First-principles data

GaN, iron interstitial, charge +3, spin 5/2, about C3v symmetry, nucleus: N with 1 Fe at 1.94 Å and 4 Ga at 2.05 to 2.15 Å, 1.94 Å from the atom with the most spin, mean of 3 alike | r2SCAN on HSE06 geometries | ¹⁴N NQCC 0.24 MHz | spin density integrated over the atom's Voronoi cell 0.259 electrons
sinoite (Si$_2$N$_2$O), oxygen-site vacancy complexed with a silicon-site vacancy, charge -1, spin 1/2, about C1 symmetry, nucleus: N with 3 Si at 1.71 to 1.76 Å, 2.66 Å from the atom with the most spin | r2SCAN on HSE06 geometries | ¹⁴N NQCC -2.07 MHz | spin density integrated over the atom's Voronoi cell 0.044 electrons
beta-Si$_3$N$_4$ [P6$_3$/m, hexagonal], carbon incorporated on the silicon sublattice complexed with carbon incorporated on the silicon sublattice, charge +1, spin 1/2, about Cs symmetry, nucleus: N with 1 C at 1.53 Å and 2 Si at 1.76 to 1.77 Å, 2.41 Å from the atom with the most spin, mean of 2 alike | HSE06 (remark: the sign means little, as η is near 1) | ¹⁴N NQCC -4.06 MHz | asymmetry parameter η 0.98
AlN, nitrogen-site vacancy, charge -2, spin 1/2, about Cs symmetry, nucleus: N with 4 Al at 1.87 to 2.02 Å, 2.02 Å from the atom with the most spin, mean of 2 alike | r2SCAN on HSE06 geometries (remark: the sign means little, as η is near 1) | ¹⁴N NQCC -0.40 MHz